| Compound | Functional | Remark | Thermodynamic threshold energy at 0 K [eV] |
|---|---|---|---|
| the gas-phase dissociative ionization e⁻ + Nb(O)Me → NbMe + O⁺ + 2 e⁻ | PBE0-D3(BJ)//ωB97X-D3(BJ) | not checked against measurements | 21.18 |
| the gas-phase dissociative electron attachment e⁻ + InMe3(PH3) → InMe2(PH3) + CH3⁻ | PBE0-D3(BJ)//ωB97X-D3(BJ) | not checked against measurements | 2.73 |